Calculated properties

At the CAM-B3LYP level, the cesium thallium arsenide Cs2TlAs (Amm2) shows an average volume per atom of 45.6 Å3/atom.
According to HSEsol, Rh4CuAl5 (P4/mmm) has a calculated bandgap energy of 0.00 eV.